Calculations on Ce2GdSi2 (space group P4/mbm) with DFT (r2SCAN) (remark: the magnetic order is undecided) yield a magnetization M of 2.04 μ_B/atom. Calculations on Tl2SrO4 (thallium strontium oxide) (space group #62) with DFT (r2SCAN) yield a magnetization M of 0.00 μ_B/atom. Calculations on Be2 N3 P1 (space group #36) with DFT (r2SCAN) yield a magnetization M of 0.00 μ_B/atom. With r2SCAN+U, we obtain for MgNiMnO4 (magnesium nickel manganese oxide) (space group #91) a magnetization M of 0.14 μ_B/atom. With DFT (r2SCAN), we obtain for CeRhIn (space group P-62m) (remark: the magnetic order is undecided) a magnetization M of 0.31 μ_B/atom. Calculations on SrLaAl3O7 (strontium lanthanum aluminum oxide) (space group #35) with DFT (r2SCAN) yield a magnetization M of 0.00 μ_B/atom. Calculations on Cs2Zn3S4 (space group Ibam) with DFT (r2SCAN) yield a magnetization M of 0.00 μ_B/atom. With DFT (r2SCAN), we obtain for YPt2B (space group P6222) a magnetization M of 0.00 μ_B/atom. Calculations on LaV3O9 (lanthanum vanadium oxide) (space group #20) with HSEsol yield a magnetization M of 0.00 μ_B/atom. With DFT (r2SCAN), we obtain for H48 Mn8 Na7 Sr8 Tl1 (space group #44) a magnetization M of 0.17 μ_B/atom. Calculations on Li32Ta31SbO64 (space group P-6m2) with DFT (r2SCAN) yield a magnetization M of 0.00 μ_B/atom. With r2SCANh, we obtain for Ba3NiO4 (space group R-3) (remark: the magnetic order is undecided) a magnetization M of 0.00 μ_B/atom.